Calculated properties

Calculations on the (101) surface of LaAg8Al4 (space group I4/mmm) (top layer a half layer of Ag, then LaAg2Al2) with r²SCAN yield an E_vac − EF of 3.79 eV. Calculations on the (110) surface of AgCuNi2F8 (space group Cmmm) (top layer a half layer of AgCu, then 2 F) with r²SCAN yield a magnetization integrated within the sphere around each topmost Ag atom of 0.47 μB, a magnetization integrated within the sphere around each topmost Cu atom of 0.73 μB and a magnetization integrated within the sphere around each topmost Ni atom of 1.65 μB. With r2SCAN+U, we obtain for the (11-1) surface of Cs2NaMnF6 (space group C2/m) (top layer Cs, then F) an isotropic surface stress f (tensile positive) of 0.0 N/m. With r²SCAN, we obtain for the (010) surface of BaCu2P4 (space group Fddd) (ending in 2 P over BaCu2) an isotropic surface stress f (tensile positive) of 0.5 N/m.